DFT results

When Ta3NbRu4 (Pmmm) (at 6 GPa) is calculated with DFT (r2SCAN), the longest Nb–X distance (X = first-shell neighbor) is 3.372 angstrom and the ΔV/V is -2.225 %.
We ran PBE+D3(BJ) on ordered GaSe0.5S0.5 (No. 187) (-2.4% uniaxial strain along [11-20]) and found that its calculated energy band gap is 1.21 eV.